Simulation summary

CdGa [P-6m2] (on the lattice of MgGa) was studied in v2-sregTM (remark: doubtful), where its mean Fermi velocity ⟨v<sub>F</sub>⟩ equals 12.81 10⁵ m/s. WAl2Cu [P4/mmm] (on the lattice of WPt2Cu) was studied in DFT (PBEsol) (remark: doubtful), where its mean Fermi velocity ⟨v<sub>F</sub>⟩ equals 5.382 10⁵ m/s. Within hybrid DFT (HSE06), BiPb<sub>2</sub>Sr [No. 123] (remark: doubtful) is found to have a mean Fermi velocity ⟨v<sub>F</sub>⟩ of 6.728 10⁵ m/s. ZnCa<sub>3</sub> [No. 221] was studied in HISS (remark: doubtful), where its mean Fermi velocity ⟨v<sub>F</sub>⟩ equals 4.242 10⁵ m/s. Ir2ZnGa [P4/mmm] was studied in DFT (r2SCAN) (remark: doubtful), where its mean Fermi velocity ⟨v<sub>F</sub>⟩ equals 10.66 10⁵ m/s. Pd<sub>2</sub>LaMg [No. 123] was studied in WC, where its mean Fermi velocity ⟨v<sub>F</sub>⟩ equals 5.118 10⁵ m/s. Cu<sub>2</sub>Be [No. 139] was studied in DFT (r2SCAN) (remark: doubtful), where its mean Fermi velocity ⟨v<sub>F</sub>⟩ equals 10.24 10⁵ m/s. beta-zirconium monosilicide [No. 63] (+1% biaxial strain in the (010) plane) was studied in DFT (PBEsol) (remark: doubtful), where its mean Fermi velocity ⟨v<sub>F</sub>⟩ equals 4.569 10⁵ m/s. InMg<sub>2</sub> [No. 139] was studied in hybrid DFT (HSE06), where its mean Fermi velocity ⟨v<sub>F</sub>⟩ equals 12.42 10⁵ m/s. Cu<sub>2</sub>ScLa [No. 225] was studied in vdW-DF3-opt1 (remark: doubtful), where its mean Fermi velocity ⟨v<sub>F</sub>⟩ equals 2.963 10⁵ m/s. Within WC, Zn<sub>2</sub>PtCa [No. 123] (remark: doubtful) is found to have a mean Fermi velocity ⟨v<sub>F</sub>⟩ of 7.593 10⁵ m/s. Within MS-PBEl, CuLa [No. 194] (on the lattice of LaIr) (remark: doubtful) is found to have a mean Fermi velocity ⟨v<sub>F</sub>⟩ of 2.711 10⁵ m/s. Within LDA (VWN), InAg<sub>2</sub>Ca [No. 225] (on the lattice of YAg2In) (remark: doubtful) is found to have a mean Fermi velocity ⟨v<sub>F</sub>⟩ of 8.082 10⁵ m/s. hcp cadmium (-0.75% uniaxial strain along [11-20]) was studied in rSCAN (remark: doubtful), where its mean Fermi velocity ⟨v<sub>F</sub>⟩ equals 12.46 10⁵ m/s. Within rSCAN, ScLaS<sub>2</sub> [No. 160] (remark: doubtful) is found to have a mean Fermi velocity ⟨v<sub>F</sub>⟩ of 3.514 10⁵ m/s. L12 MnNi<sub>3</sub> [No. 221] was studied in DFT (PBEsol) (remark: doubtful), where its mean Fermi velocity ⟨v<sub>F</sub>⟩ equals 2.193 10⁵ m/s. Within vdW-DF3-opt1, AgZn<sub>2</sub>W [No. 123] (remark: doubtful) is found to have a mean Fermi velocity ⟨v<sub>F</sub>⟩ of 7.671 10⁵ m/s. indium arsenide [No. 129] was studied in rev-vdW-DF2, where its mean Fermi velocity ⟨v<sub>F</sub>⟩ equals 4.816 10⁵ m/s. Within DFT (PBEsol), Pt<sub>3</sub>Ru [No. 123] (remark: doubtful) is found to have a mean Fermi velocity ⟨v<sub>F</sub>⟩ of 3.457 10⁵ m/s. Within DFT (r2SCAN), L12 Pd<sub>3</sub>Ti (-1.5% biaxial strain in the (111) plane) is found to have a mean Fermi velocity ⟨v<sub>F</sub>⟩ of 2.330 10⁵ m/s, an elastic strain energy of 8.662 meV atom⁻¹ and a mean in-plane stress σ<sub>∥</sub> (positive = tensile) of -6.533 GPa. Within HISS, GaNi<sub>2</sub>Ag [No. 123] (remark: doubtful) is found to have a mean Fermi velocity ⟨v<sub>F</sub>⟩ of 5.722 10⁵ m/s. CaYPt2 [P4/mmm] (+1.5% uniaxial strain along [001], other dimensions held) was studied in DFT (LDA) (remark: doubtful), where its mean Fermi velocity ⟨v<sub>F</sub>⟩ equals 7.033 10⁵ m/s. CaSrF<sub>2</sub> [No. 166] was studied in vdW-DF3-opt2 (remark: doubtful), where its mean Fermi velocity ⟨v<sub>F</sub>⟩ equals 2.719 10⁵ m/s. CaBa<sub>3</sub> [No. 65] was studied in MS1 (remark: doubtful), where its mean Fermi velocity ⟨v<sub>F</sub>⟩ equals 2.318 10⁵ m/s.